DFT results

With r²SCAN+U, we obtain for Ni3OF5 in P1 a nearest-neighbour bond length d(Ni–O) of 1.93 Å and a nearest-neighbour bond length d(Ni–F) of 1.99 Å.

With r2SCAN, we obtain for hexagonal Ga₃Ir₂RhTi₃ in P6̄2m, #189 a nearest-neighbour bond length d(Rh–Ga) of 2.55 Å, a nearest-neighbour bond length d(Ir–Ga) of 2.59 Å and a nearest-neighbour bond length d(Ti–Ir) of 2.70 Å.